Computed values

Task: estimate the harmonic transition-state theory on rev-vdW-DF2 result for CH₃C(CH₂)(CH₃)N* dissociation into CH₃C(CH₃)N* and CH₂* on W(110) (remark: this method missed its lab check on barriers).
Answer: log10 k_fwd (s⁻¹) at 200 °C 8.2, log10 k_fwd (s⁻¹) at 300 °C 9.2, log10 k_fwd (s⁻¹) at 400 °C 9.8 and log₁₀(k_−1/s⁻¹), reverse step, per site with θ = 1 for each reacting adsorbate, T = 300 °C 4.1